Computed values

r²SCAN+rVV10 run on polar orthorhombic (Pca21) ZrO2 with Sr on 3.12% of the cation sites and compensating vacancies on 1.56% of the O sites, (111) film at +2% biaxial strain, one quasi-random Zr31SrO63 cell finished: mean Born charge of strontium = 2.63 e, mean Born charge of zirconium = 5.34 e, mean Born charge of oxygen = -2.67 e
r²SCAN+rVV10 run on monoclinic P21/c polymorph of ZrO₂ doped with strontium (6.25% of metal sites, each cation plane normal to the polar phase's b axis filled before the adjacent one is started) and compensated by oxygen vacancies (3.12% of oxygen sites), unstrained Zr₃₀Sr₂O₆₂ supercell finished: mean Born charge of strontium = 2.65 e, mean Born charge of zirconium = 5.24 e, mean Born charge of oxygen = -2.62 e
r²SCAN+rVV10 run on charge-compensated Sr-doped tetragonal Hf₀.₅Zr₀.₅O₂ (P42/nmc) with Sr on 3.12% of cation sites and vacancies on 1.56% of O sites, epitaxially strained to the (001) plane of the polar phase at 0% biaxial strain, in its own lowest-energy orientation, single Zr₁₆Hf₁₅SrO₆₃ SQS (remark: the tetragonal cell is distorted, and is tetragonal only on average) finished: mean Born charge of strontium = 2.60 e, mean Born charge of hafnium = 5.23 e, mean Born charge of zirconium = 5.35 e, mean Born charge of oxygen = -2.65 e
r²SCAN+rVV10 run on monoclinic (P21/c) HfO2 with Sr on 3.12% of the cation sites and compensating vacancies on 1.56% of the O sites, clamped to the polar phase's (111) plane at +1% biaxial strain, in its own lowest orientation, one quasi-random Hf31SrO63 cell finished: mean Born charge of strontium = 2.69 e, mean Born charge of hafnium = 5.13 e, mean Born charge of oxygen = -2.57 e
r²SCAN+rVV10 run on charge-compensated Sr-doped tetragonal Hf₀.₅Zr₀.₅O₂ (P42/nmc) with Sr on 6.25% of cation sites and vacancies on 3.12% of O sites, epitaxially strained to the (111) plane of the polar phase at +2% biaxial strain, in its own lowest-energy orientation, single Hf₁₅Zr₁₅Sr₂O₆₂ SQS (remark: the tetragonal cell is distorted, and is tetragonal only on average) finished: mean Born charge of strontium = 2.56 e, mean Born charge of hafnium = 5.19 e, mean Born charge of zirconium = 5.32 e, mean Born charge of oxygen = -2.62 e
r²SCAN+rVV10 run on Sr-substituted m-phase HfO₂ (P21/c) with a Sr cation fraction of 6.25% and a compensating O-vacancy fraction of 3.12%, epitaxially strained to the (111) plane of the polar phase at +2% biaxial strain, in its own lowest-energy orientation, single Hf₃₀Sr₂O₆₂ SQS finished: mean Born charge of strontium = 2.64 e, mean Born charge of hafnium = 5.10 e, mean Born charge of oxygen = -2.55 e